{"compound": "the aqueous cleavage of the Ge-H bond of Ge(SiH3)3-H (a cluster model of SiGe) by NH2O⁻", "system": "3 further explicit waters, etchant at 1 mol/L, associative path", "method": "ωB97M-V/SMD//B3LYP-D4", "remark": "this method missed its lab check", "ΔG of the reactant complex vs. separated reactants (25 °C) [kJ/mol]": 26.5, "Gibbs energy of activation Δ‡G for TS1 measured from the isolated reactants (formation of the Ge-O bond, 25 °C) [kJ/mol]": 87.1, "relative Gibbs energy of the intermediate adduct (25 °C, separated reactants taken as zero) [kJ/mol]": 77.9, "ΔG(separated reactants → TS2) for Ge–H bond cleavage with transfer of H at 25 °C [kJ/mol]": 126.0, "Gibbs free energy of the product complex relative to the separated reactants at 25 °C [kJ/mol]": 39.2}
{"compound": "aqueous oxidation of the Si-Si bond of Si(NH2)3-SiH3 (a cluster model of silicon-rich nitride) by HO2⁻", "system": "reactants plus 3 explicit H2O, etchant conc. 1 M, multistep oxidative route", "method": "DLPNO-CCSD(T)/CBS//B3LYP-D4 plus ωB97M-V/SMD solvation", "remark": "this method missed its lab check", "ΔG of the reactant complex vs. separated reactants (25 °C) [kJ/mol]": 20.7, "Gibbs energy of activation Δ‡G for TS1 measured from the isolated reactants (formation of the Si-O bond, 25 °C) [kJ/mol]": 40.3, "relative Gibbs energy of the intermediate adduct (25 °C, separated reactants taken as zero) [kJ/mol]": 20.4, "Gibbs free energy of TS2 (Si–O bond formation, Si–Si and O–O bond cleavage) relative to the separated reactants at 25 °C [kJ/mol]": 21.3, "Gibbs free energy of the product complex relative to the separated reactants at 25 °C [kJ/mol]": -551.8}
{"compound": "the aqueous cleavage of the W-O bond of WO2(OH)-OWO2OH (a cluster model of WO3) by acid hydrolysis with H3O⁺", "system": "4 further explicit waters, etchant at 1 mol/L, hydrolysis", "method": "PBE0-D3(BJ)/SMD//B3LYP-D4", "remark": "this method missed its lab check; includes the metal's uptake of water; the metal may hold too few waters; forms with a further bridge, which can be much lower, were left out", "ΔG of the reactant complex vs. separated reactants (25 °C) [kJ/mol]": -11.6, "Gibbs free energy of the product complex relative to the separated reactants at 25 °C [kJ/mol]": 15.0}
{"compound": "hydrolytic cleavage of the silicon–oxygen bond of the SiO2 model compound Si(OH)3-OSi(OH)3 by H3O⁺ in aqueous acid", "system": "with 6 extra explicit water molecules and 1 M etchant, via an associative route", "method": "PBE0-D3(BJ)/SMD//B3LYP-D4", "remark": "this method missed its lab check; probably too high, as the hydronium must stay beside the bond", "ΔG of the reactant complex vs. separated reactants (25 °C) [kJ/mol]": 0.8, "relative Gibbs energy of the intermediate adduct (25 °C, separated reactants taken as zero) [kJ/mol]": 53.9, "G_rel of the second TS (Si–O bond rupture with 2 H transfers, 25 °C, isolated reactants = 0) [kJ/mol]": 77.0, "Gibbs free energy of the product complex relative to the separated reactants at 25 °C [kJ/mol]": 20.0}
{"compound": "Si–N bond scission by NH4⁺/HF2⁻ in water for the Si(NHSiH3)2(NH2)-NHSiH3 cluster model of silicon nitride", "system": "explicit solvation by 3 extra waters, 1 molar etchant in preassociated form, associative channel", "method": "r2SCAN-D4/SMD//B3LYP-D4", "remark": "this method missed its lab check", "ΔG of the reactant complex vs. separated reactants (25 °C) [kJ/mol]": -5.7, "Gibbs energy of activation Δ‡G for TS1 measured from the isolated reactants (formation of the Si-F bond, 25 °C) [kJ/mol]": 22.6, "ΔG of the first intermediate (adduct) vs. separated reactants at 25 °C [kJ/mol]": -41.6, "relative free energy of the second transition structure (H transfer) at 25 °C, with the sum of the isolated reactants set to zero [kJ/mol]": -11.5, "ΔG of the second intermediate vs. separated reactants (adduct, 25 °C) [kJ/mol]": -6.6, "ΔG(separated reactants → H-transfer TS3) at 25 °C [kJ/mol]": -2.6}
{"compound": "aqueous reaction of HF with Si(NH2)2(OH)–NHSiH3 (a molecular model of silicon nitride) to cleave the Si–N linkage", "system": "with 4 extra explicit water molecules and 1 M etchant, via an associative route", "method": "PBE0-D3(BJ)/SMD//B3LYP-D4", "remark": "this method missed its lab check", "ΔG of the reactant complex vs. separated reactants (25 °C) [kJ/mol]": -7.5, "Gibbs energy of activation Δ‡G for TS1 measured from the isolated reactants (formation of the Si-F bond, 25 °C) [kJ/mol]": 12.3, "ΔG of the first intermediate (adduct) vs. separated reactants at 25 °C [kJ/mol]": -40.7, "relative free energy of the second transition structure (H transfer) at 25 °C, with the sum of the isolated reactants set to zero [kJ/mol]": 6.8, "ΔG of the second intermediate vs. separated reactants (adduct, 25 °C) [kJ/mol]": 4.8, "Gibbs free energy change at 25 °C from the separated reactants to the third transition state (2 H transfers) [kJ/mol]": 10.3}
{"compound": "aqueous oxidation of the Si-P bond of Si(OH)3-PH2 (a cluster model of phosphorus-doped silicon) by H2O2", "system": "reactants plus 3 explicit H2O, etchant conc. 1 M, multistep oxidative route", "method": "LC-ωPBE-D3(BJ)/SMD//B3LYP-D4", "remark": "this method missed its lab check", "ΔG of the reactant complex vs. separated reactants (25 °C) [kJ/mol]": 22.5, "relative Gibbs energy of the intermediate adduct (25 °C, separated reactants taken as zero) [kJ/mol]": 86.6, "Gibbs energy of the second transition state relative to the separated reactants, P-O forms, Si-P breaks, O-O breaks and 2 H transfers, 25 °C [kJ/mol]": 131.0, "Gibbs free energy of the product complex relative to the separated reactants at 25 °C [kJ/mol]": -414.8}
{"compound": "aqueous oxidation of the Si-Si bond of SiH2(OH)-SiH3 (a silicon cluster model) by peracetic acid with HF", "system": "+3 explicit H2O, [preassociated etchant] = 1 M, stepwise oxidation", "method": "LC-ωPBE-D3(BJ)/SMD//B3LYP-D4", "remark": "this method missed its lab check", "ΔG of the reactant complex vs. separated reactants (25 °C) [kJ/mol]": 21.9, "ΔG at 25 °C from the separated reactants to the first transition state (Si–O bond formation with hydrogen transfer) [kJ/mol]": 70.4, "relative Gibbs energy of the intermediate adduct (25 °C, separated reactants taken as zero) [kJ/mol]": 70.2, "TS2 free energy at 25 °C referenced to infinitely separated reactants (Si-O bond making, Si-Si and O-O bond breaking, 3 H transfers) [kJ/mol]": 98.9, "Gibbs free energy of the product complex relative to the separated reactants at 25 °C [kJ/mol]": -515.7}
{"compound": "Si-Ge bond oxidation in an aqueous medium with HO2⁻ as the oxidant (SiGe represented by a Si(OH)2F-GeH3 cluster)", "system": "reactants plus 3 explicit H2O, etchant conc. 1 M, multistep oxidative route", "method": "LC-ωPBE-D3(BJ)/SMD//B3LYP-D4", "remark": "this method missed its lab check", "ΔG of the reactant complex vs. separated reactants (25 °C) [kJ/mol]": -18.3, "relative Gibbs energy of the intermediate adduct (25 °C, separated reactants taken as zero) [kJ/mol]": -18.8, "Gibbs energy at 25 °C of the 2nd TS (forming bond Ge–O, breaking bonds Si–Ge and O–O) minus that of the separated reactants [kJ/mol]": 31.0, "Gibbs free energy of the product complex relative to the separated reactants at 25 °C [kJ/mol]": -475.8}
{"compound": "the aqueous cleavage of the Si-Si bond of SiH(OH)-SiH2 in the ring SiH(OH)(SiH2)5 (a cluster model of amorphous silicon) by water", "system": "3 further explicit waters, in pure water, direct path with no adduct", "method": "PBE0-D3(BJ)/SMD//B3LYP-D4", "remark": "this method missed its lab check", "ΔG of the reactant complex vs. separated reactants (25 °C) [kJ/mol]": 5.5, "Gibbs energy of activation Δ‡G at 25 °C for step 1 (silicon–oxygen bond formation, silicon–silicon bond cleavage and hydrogen transfer) referenced to the separated reactants [kJ/mol]": 90.3, "free energy at 25 °C of the bond-cleaved intermediate with a new group on the centre, relative to the isolated reactants [kJ/mol]": 75.1, "TS2 free energy vs. free reactants (2 H transfers, 25 °C) [kJ/mol]": 73.0, "Gibbs free energy of the product complex relative to the separated reactants at 25 °C [kJ/mol]": -56.4}
{"compound": "cleavage of the Si–O bond by aqueous OH⁻ in the Si(OH)F2-OSiH3 cluster model of SiO2", "system": "associative path, 1 extra explicit water, 1 M etchant", "method": "r2SCAN-D4/SMD//B3LYP-D4", "remark": "this method missed its lab check; with so few waters the separated reactants lie too high, so the etchant seems too reactive", "ΔG of the reactant complex vs. separated reactants (25 °C) [kJ/mol]": -64.9, "ΔG_TS1 vs. isolated reactants (Si–O bond making plus 2 H transfers, T = 25 °C) [kJ/mol]": -14.2, "relative Gibbs energy of the intermediate adduct (25 °C, separated reactants taken as zero) [kJ/mol]": -85.0, "ΔG_TS2 (Si-O breaking + H transfer, T = 25 °C, relative to the free reactants) [kJ/mol]": -30.8, "Gibbs free energy of the product complex relative to the separated reactants at 25 °C [kJ/mol]": -75.9}
{"compound": "the aqueous cleavage of the Ge-Si bond of Ge(OH)3-SiH3 (a cluster model of SiGe) by F⁻ with NH4⁺", "system": "3 further explicit waters, etchant at 1 mol/L, its parts already together, associative path", "method": "PBE0-D3(BJ)/SMD//B3LYP-D4", "remark": "this method missed its lab check", "ΔG of the reactant complex vs. separated reactants (25 °C) [kJ/mol]": 11.5, "Gibbs energy of activation Δ‡G for TS1 measured from the isolated reactants (formation of the Ge-F bond, 25 °C) [kJ/mol]": 29.9, "relative Gibbs energy of the intermediate adduct (25 °C, separated reactants taken as zero) [kJ/mol]": 25.7, "ΔG_TS2 (Ge-Si breaking + H transfer, T = 25 °C, relative to the free reactants) [kJ/mol]": 147.3, "Gibbs free energy of the product complex relative to the separated reactants at 25 °C [kJ/mol]": 13.2}
{"compound": "breaking of the Al-N bond in a cluster model of AlN, Al(NH2)2(NH3)-NHAl(NH2)2(NH3), by HF with H3O⁺ participation in the aqueous phase", "system": "route starting with metal binding of the new group, in 1 M pre-associated etchant with 3 extra explicit solvent waters", "method": "LC-ωPBE-D3(BJ)/SMD//B3LYP-D4", "remark": "this method missed its lab check; includes the metal's uptake of water; the metal may hold too few waters; forms with a further bridge, which can be much lower, were left out", "ΔG of the reactant complex vs. separated reactants (25 °C) [kJ/mol]": -435.7, "Gibbs energy of activation Δ‡G for TS1 measured from the isolated reactants (formation of the Al-F bond, 25 °C) [kJ/mol]": -395.3, "Gibbs free energy of the intermediate (bond intact, new non-water ligand on the metal) relative to the separated reactants at 25 °C [kJ/mol]": -463.8, "ΔG of TS2 vs. separated reactants (Al–N cleavage, 25 °C) [kJ/mol]": -385.2, "Gibbs free energy of the product complex relative to the separated reactants at 25 °C [kJ/mol]": -487.7}
{"compound": "the aqueous cleavage of the Ge-O bond of Ge(GeH3)2(OH)-OGeH3 (a cluster model of germanium's native oxide) by HCl", "system": "3 further explicit waters, etchant at 1 mol/L, its parts already together, associative path", "method": "ωB97M-V/SMD//B3LYP-D4", "remark": "this method missed its lab check", "ΔG of the reactant complex vs. separated reactants (25 °C) [kJ/mol]": 7.5, "ΔG at 25 °C from the separated reactants to the first transition state (Ge–Cl bond formation with hydrogen transfer) [kJ/mol]": 18.0, "relative Gibbs energy of the intermediate adduct (25 °C, separated reactants taken as zero) [kJ/mol]": 4.6, "Gibbs free energy of the product complex relative to the separated reactants at 25 °C [kJ/mol]": -7.1}
{"compound": "F⁻-mediated oxidation of the Si-Si linkage of cluster SiH(SiH3)(OH)-SiH3 (silicon model) by H2O2 in H2O", "system": "+3 explicit H2O, [preassociated etchant] = 1 M, stepwise oxidation", "method": "r2SCAN-D4/SMD//B3LYP-D4", "remark": "this method missed its lab check", "ΔG of the reactant complex vs. separated reactants (25 °C) [kJ/mol]": 1.6, "ΔG at 25 °C from the separated reactants to the first transition state (Si–O bond formation with hydrogen transfer) [kJ/mol]": 61.4, "relative Gibbs energy of the intermediate adduct (25 °C, separated reactants taken as zero) [kJ/mol]": 38.9, "Gibbs energy at 25 °C of the second activated complex (formation of Si–O, scission of Si–Si and O–O, transfer of hydrogen) taking the separated reactants as zero [kJ/mol]": 33.3, "Gibbs free energy of the product complex relative to the separated reactants at 25 °C [kJ/mol]": -502.2}
{"compound": "the aqueous cleavage of the Si-Si bond of Si(OH)3-Si(SiH3)2GeH3 (a cluster model of SiGe) by F⁻", "system": "3 further explicit waters, etchant at 1 mol/L, associative path", "method": "ωB97M-V/C-PCM//B3LYP-D4", "remark": "this method missed its lab check", "ΔG of the reactant complex vs. separated reactants (25 °C) [kJ/mol]": 6.0, "Gibbs energy of activation Δ‡G for TS1 measured from the isolated reactants (formation of the Si-F bond, 25 °C) [kJ/mol]": 42.6, "ΔG of the first intermediate (adduct) vs. separated reactants at 25 °C [kJ/mol]": 19.5, "free energy of the second transition state (Si–Si bond breaking) with respect to the isolated reactants at 25 °C [kJ/mol]": 24.1, "Gibbs free energy of the second intermediate (bond cleaved, new group on the central atom) relative to the separated reactants at 25 °C [kJ/mol]": -16.5, "ΔG(separated reactants → H-transfer TS3) at 25 °C [kJ/mol]": 7.8}